Calculated properties

Calculations on the aqueous [CrCl(OH)3(H2O)2]⁻ ion (octahedral, S = 3/2) with B3LYP-D4/C-PCM with no outer waters yield a maximum harmonic vibrational wavenumber of 3815 cm⁻¹.
With B3LYP-D4/C-PCM with no outer waters, we obtain for the dication [Zr(C2O4)(H2O)6]²⁺ in water (dodecahedral, singlet, ligand bound by 2 carboxyl O; ligand, in any protonation state: oxalate) a maximum harmonic vibrational wavenumber of 3816 cm⁻¹.